Simulation summary

AlGaSr(0001) (P-6m2, No. 187), a half-occupied layer of Sr termination above GaAl
functional: r2SCAN meta-GGA
surface energy: 0.96 J/m2

Ni2LaP2(001) (I4/mmm, No. 139), a half-occupied layer of La termination above P
functional: r2SCAN meta-GGA
surface energy: 1.21 J/m2

CoCs3Br5(110) (I4/mcm, No. 140), a half-occupied layer of Cs2Br2 termination above Cs
functional: r2SCAN+U+rVV10
surface energy: 0.29 J/m2

Ba2Pd(AsO4)2 (C2/m), (10-1) surface, ending in O over O
functional: r2SCAN meta-GGA
surface energy: 0.63 J/m2

Li4SeO5(100) (C2/c, No. 15), Li termination above O and Li
functional: r2SCAN meta-GGA
surface energy: 0.76 J/m2

Sr2Ca2As2O (I4/mmm), (116) surface, ending in half a plane of Ca over As
functional: r2SCAN+rVV10
surface energy: 1.15 J/m2

aluminium orthovanadate(001) (C2/m, No. 12), 2 O termination above Al
functional: r2SCAN meta-GGA
surface energy: 0.60 J/m2

Al4Pt4Ba3(100) (Cmcm, No. 63), Ba termination above Pt
functional: r2SCAN meta-GGA
surface energy: 0.80 J/m2

WBaS4(010) (P21/c, No. 14), S termination above S and S
functional: r2SCAN+rVV10
surface energy: 0.22 J/m2

SrCu2O4 (I41/a), (001) surface, ending in half a plane of Cu over 2 O
functional: r2SCAN meta-GGA
surface energy: 1.08 J/m2

CuY2O4(111) (Cmce, No. 64), a half-occupied layer of O termination above 2 Y
functional: r2SCAN meta-GGA
surface energy: 1.27 J/m2

tellurium(IV) oxide(110) (Ima2, No. 46), O termination above Te
functional: r2SCAN meta-GGA
surface energy: 0.42 J/m2